zinc-blende ZnS (F-43m), C on S's site by r2SCAN meta-GGA (remark: the spin is unsure; this charge state isn't settled) → local moment on the C atom (charge +3, in its PAW sphere) 0.41 μB, local moment on the C atom (charge +2, in its PAW sphere) 0.65 μB, local moment on the C atom (charge 0, in its PAW sphere) 0.62 μB, local moment on the C atom (charge -1, in its PAW sphere) 0.31 μB